Computed values

Task: estimate the rSCAN result for Ge4 S2 Se1 Te1 [Pm].
Answer: directionally averaged hole effective mass (harmonic mean) 0.517 mₑ

Q: What does PBEsol give for O6 Sc1 Sn2 Ta1 [Fm-3m]?
A: The directionally averaged hole effective mass (harmonic mean) is 0.372 mₑ.